{"formula": "Co2ZrHfMg3Ba2", "sg": "Pm, no. 6", "xc": "DFT-PBE", "DOS within ~0.4 eV of E_F [states/eV per atom]": 0.854, "ΔE_mix vs. P2/m Ba2Mg3Zr2Co2 and P2/m Ba2Mg3Hf2Co2 [meV atom⁻¹]": 0.349}
{"formula": "CoLaSi", "case": "(100) surface slab, thickness t ≈ 8 Å (ordered-cell indices), As substitution at the outermost Si sites", "xc": "DFT-HSE06", "computed bandgap [eV]": 0.00}
{"formula": "AlScYN3", "sg": "P3m1, no. 156", "case": "S on the N site (S_{N}) (next to 3 Al and 3 Sc), site fraction 1/12", "xc": "SevenNet-l3i5 (machine-learned potential)", "substitution energy E_sub [eV]": 0.39}
{"formula": "Pd3Pb2As", "sg": "R-3m, no. 166", "case": "neutral vacant As site (Va_{As}), pure-element reservoirs, 24-atom supercell", "xc": "MACE-MPA-0 (machine-learned potential)", "ΔE_f [eV]": 1.49}
{"formula": "Cd5S4Se", "sg": "Imm2", "case": "(100) surface, 8.3 Å film", "xc": "DFT-PBE", "remark": "doubtful: it includes the strain energy of another functional's geometry", "surface energy σ [J/m^2]": 0.40}
{"formula": "sodium tantalate (NaTaO3)", "sg": "R3c, no. 161", "case": "(11-20) face, 8.2-Å-thick slab", "xc": "PBE0@PBE", "computed bandgap [eV]": 5.41, "measured": "bulk NaTaO3 (Pnma): band gap 3.91 eV"}
{"formula": "scandium aluminate (ScAlO3)", "sg": "R3c, no. 161", "case": "neutral vacant Al site (Va_{Al}), periodic cell with 40 atoms", "xc": "DFT-PBEsol", "net spin magnetic moment per cell [μB]": 3, "maximum atom-resolved spin moment [μB]": 0.350}
{"formula": "platinum disulfide (PtS2)", "sg": "P-3m1, no. 164", "case": "two-dimensional crystal, 5L", "xc": "DFT (LDA)", "ionization potential (IP) [eV]": 5.45}
{"formula": "SnGeSi2O8", "sg": "Pm", "case": "neutral Si vacancy (site 2 of 2), 48-atom cell", "xc": "DFT-r2SCAN", "net spin magnetic moment per cell [μB]": 4, "maximum atom-resolved spin moment [μB]": 0.650}
{"formula": "Mo3TaS6Se2", "sg": "Pm, no. 6", "case": "Br on the S site (Br_{S}) (site 2 of 6), site fraction 1/12", "xc": "PBE+D3(BJ)", "substitution energy E_sub [eV]": 0.07}
{"formula": "ordered In0.2Al0.8Sb", "sg": "P1, no. 1", "case": "neutral vacant Al site (Va_{Al}) (site 4 of 4), pure-element reservoirs, 30-atom supercell", "xc": "SevenNet-l3i5 (machine-learned potential)", "ΔE_f [eV]": 1.42}
{"formula": "Cd6SeSTe4", "sg": "P3, no. 143", "xc": "PET-OMat-S+D3(BJ) (machine-learned potential)", "transverse elastic wave velocity in the polycrystal [km/s]": 1.492, "elastic Debye temperature θ_D [K]": 157.9}
{"formula": "ZnSiP2", "sg": "P3m1", "case": "(11-20) surface, 5.6 Å film", "xc": "DFT-PBEsol", "mean distance to the closest neighbouring atom [Å]": 2.229, "film thickness (nucleus to nucleus) [Å]": 4.317, "minimum distance between any two atoms [Å]": 2.142}
{"formula": "TaMoS2Se2", "sg": "P3m1, no. 156", "case": "neutral S on the Ta site (S_{Ta}), pure-element reservoirs, 24-atom supercell", "xc": "MACE-MPA-0 (machine-learned potential)", "remark": "doubtful: it includes the strain energy of another functional's geometry", "ΔE_f [eV]": 4.83}
{"formula": "ordered In0.25Ga0.75Te0.5S0.5", "sg": "P3m1, no. 156", "case": "As on the Te site (As_{Te}) (site 2 of 2), site fraction 1/8", "xc": "PBE+D3(BJ)", "remark": "doubtful", "substitution energy E_sub [eV]": 0.90}
{"formula": "β-Y2Si2O7", "sg": "C2/m", "case": "Ga substituting for Si, 25% Ga", "xc": "DFT-PBE", "computed largest energy gap near the Fermi level [eV]": 4.609, "computed highest occupied to lowest unoccupied eigenvalue gap [eV]": 0.000}
{"formula": "PbFeRu2", "sg": "Fm-3m, no. 225", "case": "(110) face, 11.0-Å-thick slab", "xc": "LDA (VWN)", "DOS within ~0.2 eV of E_F [states/eV per atom]": 1.117, "DOS spin polarization near E_F [%]": 24.55, "maximum atom-resolved spin moment [μB]": 3.103}
{"formula": "CdSc3", "sg": "P6_3/mmc, no. 194", "case": "(0001) face, 10.4-Å-thick slab", "xc": "DFT-PBEsol", "DOS within ~0.2 eV of E_F [states/eV per atom]": 1.857}
{"formula": "zincite (zinc oxide)", "xc": "DFT-HSE06", "computed E_g (direct) [eV]": 2.409, "measured": "band gap 3.4 eV (298 K)"}
{"formula": "SiGe2N4", "sg": "P21/m", "xc": "PBE0", "computed largest energy gap near the Fermi level [eV]": 5.239, "computed highest occupied to lowest unoccupied eigenvalue gap [eV]": 5.239}
{"formula": "AlIn2As2Sb", "sg": "Imm2, no. 44", "xc": "PET-OMAD-S+D3(BJ) (machine-learned potential)", "cell volume per atom [Å^3/atom]": 27.5}
{"formula": "beta-mercury sulfide", "case": "(110) face, 16.6-Å-thick slab", "xc": "LAK", "conduction band minimum below the vacuum level [eV]": 5.16}
{"formula": "ordered WS1.5Se0.5", "sg": "Pm, no. 6", "case": "two-dimensional crystal, 2L", "xc": "HSE06@PBE", "computed E_g (direct) [eV]": 2.235}
{"formula": "ordered Mg0.5Zn0.5O", "sg": "P3m1, no. 156", "xc": "PBE+D3", "remark": "doubtful: it includes the strain energy of another functional's geometry", "formation energy from the elements [eV/atom]": -2.12}
{"formula": "YLaO2I2", "sg": "Imma, no. 74", "xc": "HSE03", "computed bandgap [eV]": 4.38}
{"formula": "CuRhCs4C4", "sg": "P-3m1, no. 164", "case": "(11-20) face, 5.6-Å-thick slab", "xc": "DFT-PBEsol", "ionization potential (IP) [eV]": 1.39}
{"formula": "SnCu2MgSe4", "sg": "C2/m, no. 12", "case": "(100) face, 6.3-Å-thick slab", "xc": "DFT-PBEsol", "workfunction [eV]": 5.53}
{"formula": "Ir2P", "sg": "Fm-3m", "case": "(111) surface, 16.1 Å film", "xc": "DFT (LDA)", "remark": "doubtful", "DOS within ~0.2 eV of E_F [states/eV per atom]": 0.357}
{"formula": "Zn2ScTe3H", "sg": "P-6m2, no. 187", "case": "(11-20) face, 5.8-Å-thick slab", "xc": "DFT-r2SCAN", "remark": "doubtful: it includes the strain energy of another functional's geometry", "surface energy σ [J/m^2]": 0.20}
{"formula": "Cu4LaCaGe4", "sg": "C2/m, no. 12", "xc": "DFT-PBE", "formation energy from the elements [eV/atom]": -0.47}
{"formula": "CuPt-ordered In0.5Ga0.5As", "case": "(11-20) face, 8.3-Å-thick slab", "xc": "DFT-PBEsol", "conduction band minimum below the vacuum level [eV]": 3.94}
{"formula": "WSSe", "sg": "P3m1", "case": "sheet, 2 layers", "xc": "DFT-PBEsol", "remark": "doubtful", "ionization potential (IP) [eV]": 5.71}